DFT results

## Na4PbCTe (R3m, No. 160)
HSEsol results
theoretical smallest direct gap: 1.725 eV

## PbMg2SeTe2 (Cm, No. 8), cell parameters taken from PbCd2SeTe2
HSE06@PBE results
theoretical smallest direct gap: 2.103 eV

## Sr3HfSn2O9 (P4/mmm, No. 123)
HSE06@PBE results
theoretical smallest direct gap: 4.067 eV

## In2SeS (R3m, No. 160), pressure: 2 GPa
HSE06@PBE results
theoretical smallest direct gap: 1.040 eV